Calculated properties

compound, symmetry, method, result
Ti4MoGa3, I4/mmm, r²SCAN, average net Bader charge per Ti atom 1.10 e; average net Bader charge per Mo atom -1.12 e; average net Bader charge per Ga atom -1.09 e
Na2LiPaSe4, P2/m, r2SCAN+rVV10, average net Bader charge per Na atom 0.86 e; average net Bader charge per Li atom 0.90 e; average net Bader charge per Pa atom 2.17 e; average net Bader charge per Se atom -1.20 e
Hg₇K₂, "P3̄m1, No. 164", r²SCAN, average net Bader charge per K atom 0.78 e; average net Bader charge per Hg atom -0.22 e
AuAc₄LiO₈, "Cmmm, No. 65", r²SCAN, average net Bader charge per Li atom 0.91 e; average net Bader charge per Au atom 0.95 e; average net Bader charge per Ac atom 2.24 e; average net Bader charge per O atom -1.35 e
Ag₁₂Pd₅Sr₂, "R3̄m, No. 166", r²SCAN, average net Bader charge per Sr atom 1.44 e; average net Bader charge per Pd atom -0.29 e; average net Bader charge per Ag atom -0.12 e
Ag2CdSiO4, I-4, r²SCAN, average net Bader charge per Ag atom 0.65 e; average net Bader charge per Cd atom 1.27 e; average net Bader charge per Si atom 3.29 e; average net Bader charge per O atom -1.47 e
Ba₂GeF₈, "C2/m, No. 12", r²SCAN, average net Bader charge per Ba atom 1.76 e; average net Bader charge per Ge atom 2.81 e; average net Bader charge per F atom -0.79 e
CrMo₄W₃, "P4/mmm, No. 123", r²SCAN, average net Bader charge per W atom -0.09 e; average net Bader charge per Mo atom 0.01 e; average net Bader charge per Cr atom 0.24 e